Formula, Space group, Theory, Result
monoclinic C3 N2 Zr8, "C2/m, no. 12", DFT (r2SCAN), reflectance (450 nm) 40 %; reflectance (550 nm) 49 %; reflectance (633 nm) 53 %; reflectance (650 nm) 53 %
monoclinic MgAu2Zn6 intermetallic, "C2/m, no. 12", DFT (r2SCAN), bulk modulus 87 GPa
orthorhombic As1 In1 S3, "Pnma, no. 62", r2SCAN+rVV10, "electrons per atom (filled shells, S 3p) 4.5; band centre from the valence band top (filled shells, S 3p) -2.36 eV"
Y3Zn3Si, Imm2, DFT (r2SCAN), mean Bader basin volume (Y) 18.0 Å³; mean Bader basin volume (Zn) 25.1 Å³; mean Bader basin volume (Si) 24.6 Å³
cubic copper nickel chromium selenide CuNiCr4Se8, "F-43m, no. 216", r2SCAN + SOC, "orbital moments (spins along a, Cu) 0.011 μB; orbital moments (spins along a, Ni) 0.121 μB; orbital moments (spins along a, Cr) -0.005 μB"
Rb2AgPbCl6, P21/c, r2SCAN+rVV10, states at Fermi level with spin-orbit coupling 0.16 per eV per atom
trigonal potassium lutetium chromium oxide KLuCr2O8, "P-3m1, no. 164", DFT (r2SCAN), mean Bader charge (K) 0.90 e; mean Bader charge (Lu) 2.31 e; mean Bader charge (Cr) 2.22 e; mean Bader charge (O) -0.96 e
orthorhombic Cu2MnGeSe4, -, DFT (r2SCAN), mean Bader basin volume (Cu) 15.3 Å³; mean Bader basin volume (Mn) 15.4 Å³; mean Bader basin volume (Ge) 16.3 Å³; mean Bader basin volume (Se) 29.1 Å³
trigonal strontium indium tin hydride SrInSnH, "P3m1, no. 156", r2SCAN+rVV10, volume 24.3 Å³ per atom
orthorhombic C3H10Cd2N2Se2, "Cmc21, no. 36", r2SCAN+rVV10, bulk over shear modulus 3.36; longitudinal sound speed 3.25 km/s; transverse sound speed 1.50 km/s; mean sound speed 1.69 km/s; Debye temperature 217 K; minimum lattice thermal conductivity 0.65 W/(m K)
monoclinic H1 N6 P3 Sr1, "P21/c, no. 14", DFT (r2SCAN), electron density of states mass 1.5 m_e; effective density of conduction states at 300 K 4.5e+19 per cm³; distance to the next conduction band 0.00 eV; hole mass 5.1 m_e; hole density of states mass 9.3 m_e; effective density of valence states at 300 K 7.1e+20 per cm³
monoclinic Na1 O6 Si2 Y1, "P21/c, no. 14", DFT (r2SCAN), r2SCAN gap without the coupling 5.46 eV